Computed values

Zr2Al2O7 glass, reaction Zr-O + H2 → Zr-H + H-O of one molecule with one Zr-O bond, one typical site with d(Zr–O) = 2.16 Å, CN(attacked Zr) = 6 O, CN(leaving O) = 1 Al + 2 Zr, angles at O = 117° and 125° to this bond by transition-state theory on r²SCAN+rVV10 (remark: not checked against measurements; a learned potential made the glass; other bonds change too; the search is unsure in glasses with a metal; the attacked bond doesn't fully break; no tunnelling or back reaction) → log10(k/s⁻¹) at 400 °C, with the molecule already next to the bond 0.7, log10 of the reaction rate per bond in s⁻¹ at 400 °C, in equilibrium with the gas at 1 bar -12.8, log10(k/s⁻¹) at 900 °C, with the molecule already next to the bond 5.6, log10 of the reaction rate per bond in s⁻¹ at 900 °C, in equilibrium with the gas at 1 bar -4.7
carbon ingress at the stepped (211) face of rhodium, C coverage 1.4 atoms/nm², from the most stable surface site to the most stable subsurface site up to 2.15 Å deep by BEEF-vdW + harmonic transition-state theory on rescaled rev-vdW-DF2 geometries and vibrations (remark: the same calculation in rev-vdW-DF2 missed its lab check) → log₁₀(k/s⁻¹) at 200 °C -1.9, log₁₀(k/s⁻¹) at 300 °C 0.7, log₁₀(k/s⁻¹) at 400 °C 2.5
inward diffusion of P at the stepped Ru(10-15) surface, 1.0 P atoms/nm², from its most stable site on the surface to that 2.15 to 4.3 Å deep by rev-vdW-DF2 + harmonic transition-state theory (remark: not checked against measurements; a lower route may have been missed) → log₁₀(k/s⁻¹) at 200 °C -55.6, log₁₀(k/s⁻¹) at 300 °C -43.8, log₁₀(k/s⁻¹) at 400 °C -35.5
inward F transport at the C54-TiSi2(131) surface terminated by both Si and Ti, axes a < b < c, the most weakly bound atom of an adsorbed layer of 5.4 F atoms/nm² (4 per cell), with the others left on the surface, from its most stable site on the surface to that up to 2.15 Å deep by BEEF-vdW + harmonic transition-state theory on rescaled rev-vdW-DF2 geometries and vibrations (remark: not checked against measurements; the saddle leads to a state with a displaced host atom) → log₁₀(k/s⁻¹) at 200 °C -15.7, log₁₀(k/s⁻¹) at 300 °C -10.8, log₁₀(k/s⁻¹) at 400 °C -7.3
Cl in-diffusion at Al-terminated Al3Ti(110), 1.4 Cl atoms/nm², from the most stable surface site to the most stable site 2.15–5 Å below the surface by rev-vdW-DF2 + harmonic transition-state theory (remark: not checked against measurements; the saddle leads to a state with a displaced host atom) → log₁₀(k/s⁻¹) at 200 °C -45.8, log₁₀(k/s⁻¹) at 300 °C -35.8, log₁₀(k/s⁻¹) at 400 °C -28.7
outward diffusion of O at the TiN(100) surface, O coverage 1.4 nm⁻², lowest-energy subsurface site (depth ≤ 2.15 Å) → lowest-energy adsorption site by BEEF-vdW + harmonic transition-state theory on rescaled rev-vdW-DF2 geometries and vibrations (remark: not checked against measurements; a host atom moved far off its site) → log₁₀(k/s⁻¹) at 200 °C 12.6, log₁₀(k/s⁻¹) at 300 °C 12.6, log₁₀(k/s⁻¹) at 400 °C 12.6
inward diffusion of O at the Si/Ti-terminated Ti5Si3(0001) surface, the most weakly bound atom of an adsorbed layer of 10.4 O atoms/nm² (5 per cell), with the others left on the surface, from its most stable site up to 2.15 Å deep to that 2.15 to 4.3 Å deep by RPBE + harmonic transition-state theory on rescaled rev-vdW-DF2 geometries and vibrations (remark: not checked against measurements) → log₁₀(k/s⁻¹) at 200 °C -9.2, log₁₀(k/s⁻¹) at 300 °C -5.3, log₁₀(k/s⁻¹) at 400 °C -2.6
GeSe glass, reaction Ge-Ge + CH3OH → Ge-OCH3 + H-Ge of one molecule with one Ge-Ge bond, 2.52 Å bond (chosen for low TS and low product), Ge attacked with 3 Se and 1 Ge neighbours, leaving Ge with 2 Se and 2 Ge neighbours at 96°, 102° and 140° to the bond by transition-state theory on r²SCAN+rVV10 (remark: not checked against measurements; a learned potential made the glass; other bonds change too; may be several orders of magnitude too high; a higher saddle may lie on the way; no tunnelling or back reaction) → log10(k/s⁻¹) at 25 °C, with the molecule already next to the bond -6.1, log10 of the reaction rate per bond in s⁻¹ at 25 °C, in equilibrium with the gas at 1 bar -15.3
diffusion of subsurface N toward the Si-terminated ZrSi2(021) surface, a, b, c with c < a < b, 4.9 atoms of N per nm² adsorbed (3 per cell), weakest-bound atom's move from its most favourable site 2.58–5.16 Å below the surface to its most favourable site at most 2.58 Å below, the others remaining on the surface by BEEF-vdW + harmonic transition-state theory on rescaled rev-vdW-DF2 geometries and vibrations (remark: not checked against measurements; a lower route may have been missed) → log₁₀(k/s⁻¹) at 200 °C 8.0, log₁₀(k/s⁻¹) at 300 °C 8.9, log₁₀(k/s⁻¹) at 400 °C 9.6
inward diffusion of F at the Sc-terminated ScSi(010) surface, axes c < a < b, the most weakly bound atom of an adsorbed layer of 10.3 F atoms/nm² (6 per cell), with the others left on the surface, from its most stable site up to 2.15 Å deep to that 2.15 to 4.3 Å deep by r²SCAN+rVV10 + harmonic transition-state theory on rescaled rev-vdW-DF2 geometries and vibrations (remark: not checked against measurements; metastable, as a structure with another adatom moved lies lower; a whole plane shifted sideways, so it may depend on the slab's size; a lower minimum on the outer side makes the barrier from there higher; the saddle leads to a state with a displaced host atom; the saddle leads to a state with another adatom moved) → log₁₀(k/s⁻¹) at 200 °C -1.0, log₁₀(k/s⁻¹) at 300 °C 1.4, log₁₀(k/s⁻¹) at 400 °C 3.0
inward diffusion of N at the Mo/Si-terminated tetragonal MoSi2(110) surface, adsorbed nitrogen at 9.3 atoms per nm² (5 per cell), only the most loosely bound atom leaving the adlayer, from its most favorable surface site to its most favorable site at most 2.15 Å below the surface by r²SCAN+rVV10 + harmonic transition-state theory on rescaled rev-vdW-DF2 geometries and vibrations (remark: not checked against measurements; the layer reconstructs the surface, and other reconstructions may be lower; metastable, as a structure with another adatom moved lies lower; a whole plane shifted sideways, so it may depend on the slab's size) → log₁₀(k/s⁻¹) at 200 °C -0.1, log₁₀(k/s⁻¹) at 300 °C 2.2, log₁₀(k/s⁻¹) at 400 °C 3.8
diffusion of subsurface S toward the Si-terminated Mo3Si(110) surface, 1.5 S atoms/nm², from the lowest-energy site at a depth of 2.15–4.3 Å to the lowest-energy site within 2.15 Å below the surface by rev-vdW-DF2 + harmonic transition-state theory (remark: not checked against measurements; metastable, as a structure with a displaced host atom lies over 1 eV lower) → log₁₀(k/s⁻¹) at 200 °C 3.0, log₁₀(k/s⁻¹) at 300 °C 4.7, log₁₀(k/s⁻¹) at 400 °C 5.9
H diffusion into the Si/Ti-terminated TiSi(210) surface, axes b < c < a, 1.0 H atoms/nm², from its most stable site on the surface to that up to 2.15 Å deep, no tunneling by rev-vdW-DF2 + harmonic transition-state theory (remark: not checked against measurements) → log₁₀(k/s⁻¹) at 200 °C 7.6, log₁₀(k/s⁻¹) at 300 °C 8.5, log₁₀(k/s⁻¹) at 400 °C 9.2
inward diffusion of B at the Si-terminated PtSi(011) surface, axes b < a < c, 1.3 B atoms/nm², from its most stable site on the surface to that up to 2.37 Å deep by BEEF-vdW + harmonic transition-state theory on rescaled rev-vdW-DF2 geometries and vibrations (remark: not checked against measurements; metastable, as a structure with a displaced host atom lies lower; a lower route may have been missed; a lower minimum on the outer side makes the barrier from there higher; the saddle leads to a state with a displaced host atom) → log₁₀(k/s⁻¹) at 200 °C 0.7, log₁₀(k/s⁻¹) at 300 °C 2.9, log₁₀(k/s⁻¹) at 400 °C 4.4
outward diffusion of N at the Co/Si-terminated CoSi(100) surface, 1.3 N atoms/nm², from its most stable site up to 2.15 Å deep to that on the surface by r²SCAN+rVV10 + harmonic transition-state theory on rescaled rev-vdW-DF2 geometries and vibrations (remark: not checked against measurements; the slab may have a lower magnetic state) → log₁₀(k/s⁻¹) at 200 °C 5.3, log₁₀(k/s⁻¹) at 300 °C 6.7, log₁₀(k/s⁻¹) at 400 °C 7.6
a-SiCN:H with 21 at.% H (modeled as Si46N32C26H28), reaction Si-N + H2 → Si-H + H-N of one molecule with one Si-N bond, at one 1.84 Å bond picked for a low product, with the attacked Si bonded to 1 N and 3 C, and the leaving N to 3 Si at angles of 84° and 132° to the bond by transition-state theory on r²SCAN+rVV10 (remark: not checked against measurements; the glass is a bond-switching model; this glass's gap and easiest reactions may be those of defects; may be several orders of magnitude too high; no tunnelling or back reaction) → log10(k/s⁻¹) at 25 °C, with the molecule already next to the bond -12.4, log10 of the reaction rate per bond in s⁻¹ at 25 °C, in equilibrium with the gas at 1 bar -15.2